The reaction Al* + 3 F* + 2 CH3CN(g) → Al vacancy + AlF3(CH3CN)2(g) at a top Al atom (originally bonded to 5 F) on α-AlF₃(01-12) (CN = 5 site) (1.92 nm² cell) was studied in ωB97M-V//r2SCAN+rVV10 (remark: not checked against measurements), where its overall reaction energy, normalised to the number of atoms removed equals 3.64 eV.

Within ωB97M-V//r2SCAN+rVV10, the reaction Al* + 3 F* + Si(CH3)3(OCH3)(g) → Al vacancy + AlF2(OCH3)(g) + SiF(CH3)3(g) at a top Al atom (originally bonded to 3 O and 3 F) on fluorinated alpha-Al₂O₃(0001), 15.3 F/nm² (1.37 nm² cell) (remark: r2SCAN+rVV10 missed its lab check on which materials etch) is found to have an overall reaction energy, normalised to the number of atoms removed of 4.62 eV.

The reaction Zr* + 4 F* + HCl(g) → Zr vacancy + ZrF3Cl(g) + HF(g) at a top Zr atom (originally bonded to 6 F) on amorphous ZrF4 (1.39 nm² cell) was studied in RPBE//r2SCAN+rVV10 (remark: r2SCAN+rVV10 missed its lab check on which materials etch; one site of one small amorphous model), where its overall reaction energy, normalised to the number of atoms removed equals 1.57 eV.

The etch reaction ZrF4(s) + 4 CH3OH(g) → Zr(OCH3)4(g) + 4 HF(g) of ZrF₄ in its bulk form in C2/c was studied in r2SCAN+rVV10, where its overall reaction energy, normalised to the number of atoms removed equals 4.53 eV.

The reaction Ni* + 2 Cl* + 2 PF3(g) → Ni vacancy + NiCl2(PF3)2(g) at a top Ni atom (originally bonded to 5 Cl) on NiCl₂(10-14) slab (1.44 nm² cell) was studied in RPBE//r2SCAN+rVV10 (remark: not checked against measurements), where its overall reaction energy, normalised to the number of atoms removed equals 0.32 eV.

Within ωB97M-V//r2SCAN+rVV10, the reaction Zn* + 2 HCl(g) + 2 NH3(g) → Zn vacancy holding 2 H + ZnCl2(NH3)2(g) at a top Zn atom (originally bonded to 3 O) on adsorbate-free wurtzite ZnO(10-10) (1.34 nm² cell) (remark: not checked against measurements) is found to have an overall reaction energy, normalised to the number of atoms removed of -2.99 eV.

The reaction Hf* + 4 F* + 2 NH3(g) → Hf vacancy + HfF4(NH3)2(g) at a top Hf atom (originally bonded to 5 F and 1 O) on amorphous HfO₂ with 6.7×10¹⁴ F atoms/cm² (1.19 nm² cell) was studied in r2SCAN+rVV10 (remark: not checked against measurements; one patch of a glass that a learned potential made; the surface is metastable, as it has a lower form), where its overall reaction energy, normalised to the number of atoms removed equals 2.27 eV.